First-principles data

* low-density amorphous structure of InGaZnO4 at 4.75 grams per cubic centimetre, 11 O atoms (those within 4 Å of the defect) at an O vacancy holding one H (charge +1; as H on metal; the missing O was bonded to 1 Ga and 2 Zn; nearest metals Ga at 1.8 Å, Zn at 2.1 Å, Zn at 2.8 Å, In at 3.1 Å and Ga at 3.7 Å): r2SCAN meta-GGA (remark: not checked against measurements; a learned potential made the glass; without the cell's charged background, about 0.2 eV higher per unit of positive charge) average initial-state O 1s core-level binding energy shift relative to the same atoms in the defect-free structure 0.21 eV